Formula, System, Method, TS Bader partial charge on the reacting Ti atom [e], TS Bader partial charge on the reacting H atom [e]
pristine (101) facet of anatase TiO2, "ligand transfer O* + Hhfac → O-H* + hfac*, which hands hfac to a top Ti atom (originally bonded to 5 O), surface unit cell of 1.55 nm²", r²SCAN+rVV10, 2.34, 0.67